Crystal & Symmetry & Case & Functional & Remark & Result \\
\hline
α-Al2O3 & R-3c & F on O's site next to F on O's site, charge +1, spin 1/2, about C2 symmetry, nucleus: O with 4 Al at 1.85 to 2.00 Å, 3.64 Å from the atom with the most spin & DD-PBE0 on HSE06 geometries & this charge is never the stable one & isotropic part of the ¹⁷O hyperfine tensor -12.5 MHz; anisotropic ¹⁷O hyperfine coupling constant b (A∥ = a + 2b) -1.28 MHz; ¹⁷O quadrupolar coupling constant C$_Q$ 2.63 MHz; spin density integrated over the atom's Voronoi cell 0.013 electrons \\
hafnium oxide & No. 29 & Mg atom occupying a Hf lattice site paired with a Mg atom occupying a Hf lattice site, charge -1, spin 1/2, about C1 symmetry, nucleus: O with 1 O at 1.33 Å, 2 Mg at 2.25 to 2.30 Å and 1 Hf at 2.50 Å, 1.33 Å from the atom with the most spin & HSE06 & this charge is never the stable one; the electron may be partly the host's own & isotropic part of the ¹⁷O hyperfine tensor -31.9 MHz; anisotropic ¹⁷O hyperfine coupling constant b (A∥ = a + 2b) -75.2 MHz; spin density integrated over the atom's Voronoi cell 0.424 electrons; s-projected spin magnetization within the atom's PAW sphere 0.007 electrons; p-orbital spin population in the atom's PAW sphere 0.349 electrons \\
monoclinic zirconia & No. 14 & Ta atom occupying a Zr lattice site paired with an O monovacancy, charge 0, spin 1/2, on the O site with 4 Zr at a mean 2.21 Å, about C1 symmetry, nucleus: O with 3 Zr at 2.16 to 2.27 Å and 1 Ta at 2.22 Å, 2.22 Å from the atom with the most spin & HSE06 & - & isotropic part of the ¹⁷O hyperfine tensor 0.80 MHz; anisotropic ¹⁷O hyperfine coupling constant b (A∥ = a + 2b) -2.83 MHz; ¹⁷O quadrupolar coupling constant C$_Q$ -1.48 MHz; η 0.31; spin density integrated over the atom's Voronoi cell 0.038 electrons; p-orbital spin population in the atom's PAW sphere 0.004 electrons \\